Computed values

We ran DFT (r2SCAN) on HfZrZn4 (Immm) and found that its formation energy is -0.32 eV per atom.
We ran DFT (r2SCAN) on Zr2Ir4GaSi3 (P-4m2) and found that its formation energy is -0.93 eV per atom.
When Nb4MnRu5 (C2/m) is calculated with DFT (r2SCAN), the formation energy is -0.21 eV per atom.
We ran DFT (r2SCAN) on LiRhGeO4 (Imma) and found that its formation energy is -1.68 eV per atom.
We ran DFT (r2SCAN) on Sc4AgZn3 (R-3m) and found that its formation energy is -0.37 eV per atom.
When PuAl2Si2 (Imma) is calculated with DFT (r2SCAN), the formation energy is -0.37 eV per atom.
We ran DFT (r2SCAN) on Sr2Ir2Si2B (C2/m) and found that its formation energy is -0.80 eV per atom.
When Ba2Au (Pbca) is calculated with DFT (r2SCAN), the formation energy is -0.55 eV per atom.
We ran DFT (r2SCAN) on FrK2CoO2 (I4/mmm) and found that its formation energy is -1.19 eV per atom.
When LiSrLaF6 (P3) is calculated with DFT (r2SCAN), the formation energy is -4.08 eV per atom.
When Er5Si4 (P2_1/c) is calculated with DFT (r2SCAN), the formation energy is -0.84 eV per atom.
When Ca6BiSb3 (Cmc2_1) is calculated with r²SCAN+rVV10, the formation energy is -1.08 eV per atom.
When ZnAl (R-3m) is calculated with DFT (r2SCAN), the formation energy is 0.02 eV per atom.
We ran DFT (r2SCAN) on Pd14PtAl (Amm2) and found that its formation energy is -0.16 eV per atom.
We ran DFT (r2SCAN) on Gd3ONS2 (C2/m) and found that its formation energy is -2.61 eV per atom.
When Rb2RaU2O7 (I4/mmm) is calculated with r²SCAN+U, the formation energy is -3.14 eV per atom.
When Ca2Au4Zn3Ga (P-4m2) is calculated with DFT (r2SCAN), the formation energy is -0.54 eV per atom.
When KAg2IrF8 (P2/m) is calculated with DFT (r2SCAN), the formation energy is -1.76 eV per atom.
When K3IrO3 (P6_3/mmc) is calculated with DFT (r2SCAN), the formation energy is -1.24 eV per atom.
We ran r²SCAN+rVV10 on Cs6K3AlBi4 (P6_3/mmc) and found that its formation energy is -0.57 eV per atom.
When CoNi2P (Pnma) is calculated with DFT (r2SCAN), the formation energy is -0.32 eV per atom.
When Ba6SnN2 (C2/c) is calculated with r²SCAN+rVV10, the formation energy is -0.63 eV per atom.
When Zn2Ga (Pnma) is calculated with DFT (r2SCAN), the formation energy is 0.06 eV per atom.
We ran DFT (r2SCAN) on RbBiZnF6 (P-31c) and found that its formation energy is -2.65 eV per atom.